DFT results

At the transition-state theory on r2SCAN+rVV10 level, the reaction O-H* + Ru(tmm)(CO)3 → O-Ru(CO)3(tmm·H)* (Ru(tmm)(CO)3 = tricarbonyl(trimethylenemethane)ruthenium) at a full inhibitor layer of bis(dimethylamino)dimethylsilane (bound by SiMe2(NMe2)2 + H* → SiC4H12N* + C2H7N; 1.9 per nm²) on disordered RuO₂ layer on Ru(0001), with 3.8 OH per nm² (a model of ruthenium's native oxide) (10 Pa gas pressure, 1.57 nm² cell) (remark: not checked against measurements; from a constrained structure, not a true saddle; one patch of a glass that a learned potential made; other bonds change too; the product can fall back, so it assumes a further step that takes 1 s; the true top may be higher; with estimated vibrations) shows a lg(r_net / s⁻¹) per site, competing pathways excluded, T = 150 °C of -19.1, a lg(r_net / s⁻¹) per site, competing pathways excluded, T = 250 °C of -18.2 and a lg(r_net / s⁻¹) per site, competing pathways excluded, T = 350 °C of -17.5.
According to transition-state theory on ωB97M-V//r2SCAN+rVV10, the reaction imidazole → N2C3H3* + H* (by N-H scission) on a-Al₂O₃ slab with 7.2 surface OH per nm² (10 Pa gas pressure, 1.11 nm² cell) (remark: r2SCAN+rVV10 missed its lab check on sticking probabilities; one patch of a glass that a learned potential made; the product can fall back, so it assumes a further step that takes 1 s; the product is barely a minimum; the slab has a lower form; with estimated vibrations) has a lg(r_net / s⁻¹) per site, competing pathways excluded, T = 150 °C of -21.1, a lg(r_net / s⁻¹) per site, competing pathways excluded, T = 250 °C of -17.4, a lg(r_net / s⁻¹) per site, competing pathways excluded, T = 350 °C of -15.9 and a lg(r_net / s⁻¹) per site, competing pathways excluded, T = 450 °C of -15.6.
At the transition-state theory on rev-vdW-DF2//r2SCAN+rVV10 level, the reaction ZrCl4 → ZrCl3* + Cl* on clean W(110) surface (10 Pa gas pressure, 1.13 nm² cell) (remark: this method missed its lab check on sticking probabilities; no saddle was found; the adsorbed molecule has a nearly broken bond; the product can fall back, so it assumes a further step that takes 1 s) shows a lg(r_net / s⁻¹) per site, competing pathways excluded, T = 150 °C of -0.5, a lg(r_net / s⁻¹) per site, competing pathways excluded, T = 250 °C of -0.4, a lg(r_net / s⁻¹) per site, competing pathways excluded, T = 350 °C of -0.4 and a lg(r_net / s⁻¹) per site, competing pathways excluded, T = 450 °C of -0.3.
According to transition-state theory on optB88-vdW//r2SCAN+rVV10, the reaction [C4H9O3P]H* + RuCp2 → [C4H9O3P]Ru(C5H5)* + CpH (RuCp2 = bis(cyclopentadienyl)ruthenium) at a full inhibitor layer of butylphosphonic acid (bound by BuPO3H2 + OH* → PC4H10O3* + H2O; 0.7 per nm²) on methylated amorphous SiO₂ with 2.8 Si-CH₃/nm² and 1.4 OH/nm² (model of SiOCH) (10 Pa gas pressure, 1.45 nm² cell) (remark: not checked against measurements; one patch of a glass that a learned potential made; the slab may have a lower form; with estimated vibrations) has a lg(r_net / s⁻¹) per site, competing pathways excluded, T = 150 °C of -13.5, a lg(r_net / s⁻¹) per site, competing pathways excluded, T = 250 °C of -11.0 and a lg(r_net / s⁻¹) per site, competing pathways excluded, T = 350 °C of -9.2.
At the transition-state theory on r2SCAN+rVV10 level, the reaction [C4H9S]* + Ru(dmbd)(CO)3 → [C4H9S]Ru(dmbd)(CO)2* + CO (Ru(dmbd)(CO)3 = tricarbonyl(2,3-dimethylbutadiene)ruthenium) at a full inhibitor layer of butanethiol (bound by BuSH → C4H9S* + ½ H2; 6.1 per nm²), less one molecule per cell, on clean Cu(111) surface (10 Pa gas pressure, 1.48 nm² cell) (remark: not checked against measurements; a higher saddle may lie on the way; a spectator ligand has slipped on or left its metal; with estimated vibrations) shows a lg(r_net / s⁻¹) per site, competing pathways excluded, T = 150 °C of -35.1, a lg(r_net / s⁻¹) per site, competing pathways excluded, T = 250 °C of -29.1 and a lg(r_net / s⁻¹) per site, competing pathways excluded, T = 350 °C of -24.9.
According to transition-state theory on ωB97M-V//r2SCAN+rVV10, the reaction O-[C5H13O2Si]* + Hf(NMe2)4 → O-Hf(NMe2)3* + [C5H13O2Si]NMe2* (Hf(NMe2)4 = tetrakis(dimethylamido)hafnium) at a full inhibitor layer of trimethoxy(propyl)silane (bound by Si(nPr)(OMe)3 + H* → SiC5H13O2* + CH4O; 2.3 per nm²), less one molecule per cell, on hydroxylated monoclinic ZrO2(-111), with 4.5 bridging OH per nm² (1.33 nm² cell, gas at 10 Pa) (remark: not checked against measurements; from a constrained structure, not a true saddle; the product can fall back, so it assumes a further step that takes 1 s; the true top may be higher; with estimated vibrations) has a lg(r_net / s⁻¹) per site, competing pathways excluded, T = 150 °C of -27.7, a lg(r_net / s⁻¹) per site, competing pathways excluded, T = 250 °C of -22.4 and a lg(r_net / s⁻¹) per site, competing pathways excluded, T = 350 °C of -18.8.
At the transition-state theory on optB88-vdW//r2SCAN+rVV10 level, the reaction hexyne → C6H10* (in which the surface's Si-N bond parts; hexyne = 3-hexyne) on non-crystalline Si₃N₄ with 4.3 surface NH₂ and 4.3 surface NH per square nanometer (10 Pa gas pressure, 1.16 nm² cell) (remark: r2SCAN+rVV10 missed its lab check on sticking probabilities; its edge-sharing tetrahedra may be unusually reactive; one patch of a glass that a learned potential made; the adsorbed and transition states count from slightly different forms of the surface; the reference surface relaxed to a lower form; the slab has a lower form; the surface rearranged as it relaxed; with estimated vibrations) shows a lg(r_net / s⁻¹) per site, competing pathways excluded, T = 150 °C of -14.1, a lg(r_net / s⁻¹) per site, competing pathways excluded, T = 250 °C of -11.7, a lg(r_net / s⁻¹) per site, competing pathways excluded, T = 350 °C of -10.0 and a lg(r_net / s⁻¹) per site, competing pathways excluded, T = 450 °C of -8.7.
According to transition-state theory on rev-vdW-DF2//r2SCAN+rVV10, the reaction Si-H* + RuCpEt(CO)2 → Si-Et* + RuH(C5H5)(CO)2 (RuCpEt(CO)2 = dicarbonyl(cyclopentadienyl)(ethyl)ruthenium) on dimerized Si(100)-(2×1) surface saturated with one H atom per dimer atom (10 Pa gas pressure, 1.18 nm² cell) (remark: this method missed its lab check on sticking probabilities; a lower path may exist; with estimated vibrations) has a lg(r_net / s⁻¹) per site, competing pathways excluded, T = 150 °C of -19.0, a lg(r_net / s⁻¹) per site, competing pathways excluded, T = 250 °C of -15.6, a lg(r_net / s⁻¹) per site, competing pathways excluded, T = 350 °C of -13.2 and a lg(r_net / s⁻¹) per site, competing pathways excluded, T = 450 °C of -11.4.